Simulation summary

We ran PET-OMAD-S (machine-learned potential) on the Mo-In compound Mo3In in Pm-3n and found that its ΔH_f is 0.1 eV per atom.